[r2SCAN] Sb2Te3, recoiling Sb atom, tetradymite structure, bonded to 6 Te, 140-atom cell at 0 K, at r2SCAN+rVV10's lattice, kicked about 3° off [000-1], 49° from pointing at a bonded neighbour, on a line that passes 2.3 Å from the Sb atom 4.0 Å ahead, one trajectory after a recoil of 5.76 eV (remark: not checked against measurements): total formation energy of the relaxed residual defects = 2.77 eV
[PBEsol on r2SCAN geometries] aluminium arsenide (F-43m), primary As recoil, bonded to 4 Al, 144-atom cell at 0 K, kicked about 3° off [100], 52° from pointing at a bonded neighbour, on a line that passes 1.9 Å from the Al atom 4.3 Å ahead, one trajectory after a recoil of 13.1 eV (remark: not checked against measurements): total formation energy of the relaxed residual defects = 4.80 eV
[r2SCAN molecular dynamics] disilicon dinitride oxide, primary N recoil, sinoite structure, axes c < b < a, bonded to 3 Si, 200-atom cell at 0 K, kicked about 3° off [010], 26° from pointing at a bonded neighbour, on a line that passes 0.6 Å from the N atom 2.8 Å ahead (remark: not checked against measurements): stored energy of the relaxed damage for a recoil energy of 27.1 eV = 7.34 eV, stored energy of the relaxed damage for a recoil energy of 29.7 eV = 7.34 eV
[RPBE on r2SCAN geometries] trisilicon tetranitride, primary N recoil, β-Si3N4 structure, on a threefold axis, bonded to 3 Si, 182-atom cell at 0 K, kicked about 3° off the line of one of its bonds, towards that neighbour, 3° from pointing at a bonded neighbour, 87° from the c axis, on a line that passes 0.1 Å from the Si atom 1.7 Å ahead, one trajectory after a recoil of 51.4 eV (remark: not checked against measurements): total formation energy of the relaxed residual defects = 5.83 eV
[r2SCAN molecular dynamics] aluminium antimonide (F-43m), primary Al recoil, bonded to 4 Sb, 144-atom cell at 0 K, kicked along [0.27 -0.77 1], 48° from pointing at a bonded neighbour, on a line that passes 1.1 Å from the Al atom 4.2 Å ahead (remark: not checked against measurements): stored energy of the relaxed damage for a recoil energy of 9.95 eV = 4.65 eV
[PBEsol on r2SCAN geometries] hafnium dioxide, primary Hf recoil, monoclinic baddeleyite structure, axes a < b < c, β = 99°, bonded to 7 O, 192-atom cell at 0 K, kicked along [-0.6 -0.44 1], 25° from pointing at a bonded neighbour, on a line that passes 0.9 Å from the O atom 2.0 Å ahead, one trajectory after a recoil of 17.2 eV (remark: not checked against measurements): total formation energy of the relaxed residual defects = 2.78 eV